Simulation summary

Within r2SCAN+rVV10, MnAl2Te4 (P-3m1) is found to have a net spin moment of 0.0 Bohr magnetons per atom.
Within r2SCAN+rVV10, Fe4VSe5 (C2221) is found to have a net spin moment of 0.0 Bohr magnetons per atom.
Within r2SCAN+rVV10, NbPTe3Se (P-1) (remark: the magnetic order is undecided) is found to have a net spin moment of 0.1 Bohr magnetons per atom.
NaSn$_2$As$_2$ (R$\bar{3}$m) was studied in rev-vdW-DF2, where its net spin moment equals 0.0 Bohr magnetons per atom.
YScTe$_3$ (R$\bar{3}$) was studied in r2SCAN+rVV10, where its net spin moment equals 0.0 Bohr magnetons per atom.
Within r2SCAN+rVV10, Mo3Te5 (P-1) (remark: the magnetic order is undecided) is found to have a net spin moment of 0.0 Bohr magnetons per atom.
Within DFT (r2SCAN), Al2BN3 (Cmc21) is found to have a net spin moment of 0.0 Bohr magnetons per atom.
Fe$_6$InRh$_5$O$_{18}$ (P3) was studied in r2SCAN+U, where its net spin moment equals 0.0 Bohr magnetons per atom.
Ta$_3$Ni$_2$Ga (C2/m) was studied in DFT (r2SCAN), where its net spin moment equals 0.0 Bohr magnetons per atom.
Within DFT (r2SCAN), Mg$_2$TaO$_4$ (P1) is found to have a net spin moment of 0.0 Bohr magnetons per atom.
FeAl (P4/mmm) was studied in r2SCAN+rVV10, where its net spin moment equals 0.0 Bohr magnetons per atom.
Ga$_2$HfTaN$_5$ (Pca2$_1$) was studied in DFT (r2SCAN), where its net spin moment equals 0.0 Bohr magnetons per atom.
Within r2SCAN+rVV10, V2MnBiPo2 (P-3m1) is found to have a net spin moment of 0.7 Bohr magnetons per atom.
Ga$_2$TiS$_5$ (Pnma) was studied in r2SCAN+rVV10, where its net spin moment equals 0.0 Bohr magnetons per atom.
Within DFT (r2SCAN), LaRh$_4$Si$_4$ (I4/m) is found to have a net spin moment of 0.0 Bohr magnetons per atom.
Within DFT (r2SCAN), Pd$_2$C (Pmmn) (remark: the magnetic order is undecided) is found to have a net spin moment of 0.2 Bohr magnetons per atom.
CaSc$_2$Ni (Cmcm) was studied in DFT (r2SCAN) (remark: the magnetic order is undecided), where its net spin moment equals 0.0 Bohr magnetons per atom.
Within r2SCAN+rVV10, Zn$_2$SiO$_3$Se (I4/mmm) is found to have a net spin moment of 0.0 Bohr magnetons per atom.
CoFe$_3$Sc$_3$SnO$_{12}$ (P6$_3$mc) was studied in r2SCAN+U (remark: the magnetic order is undecided), where its net spin moment equals 0.0 Bohr magnetons per atom.
Within DFT (PBEsol), CdPo (Pnnm) is found to have a net spin moment of 0.0 Bohr magnetons per atom.
MgSiTeO$_5$ (C2/c) was studied in r2SCAN+rVV10, where its net spin moment equals 0.0 Bohr magnetons per atom.
RhVS$_4$ (C222$_1$) was studied in r2SCAN+rVV10, where its net spin moment equals 0.0 Bohr magnetons per atom.
Na$_2$CoP$_2$O$_7$ (P$\bar{4}$2$_1$m) was studied in r2SCAN+U+rVV10, where its net spin moment equals 0.0 Bohr magnetons per atom.
Within r2SCAN+rVV10, BiTa$_2$S$_7$ (Pm) is found to have a net spin moment of 0.0 Bohr magnetons per atom.
Within DFT (r2SCAN), KRu$_4$O$_8$ (I4/m) is found to have a net spin moment of 0.0 Bohr magnetons per atom.
Hf$_2$B (Cmcm) was studied in DFT (r2SCAN), where its net spin moment equals 0.0 Bohr magnetons per atom.
BaLaNiRuO$_6$ (R3) was studied in DFT (r2SCAN), where its net spin moment equals 0.0 Bohr magnetons per atom.
LaMg3N3 (P-6m2) was studied in DFT (r2SCAN), where its net spin moment equals 0.0 Bohr magnetons per atom.
Within hybrid DFT (HSE06), CrTc$_2$O$_2$F$_7$ (C2/c) is found to have a net spin moment of 0.0 Bohr magnetons per atom.
CrV(PO$_4$)N (C2) was studied in DFT (r2SCAN), where its net spin moment equals 0.0 Bohr magnetons per atom.
CaTiVCoCu (Cmcm) was studied in DFT (r2SCAN), where its net spin moment equals 0.0 Bohr magnetons per atom.
Bi$_2$MgHfO$_8$ (Imm2) was studied in r2SCAN+rVV10, where its net spin moment equals 0.0 Bohr magnetons per atom.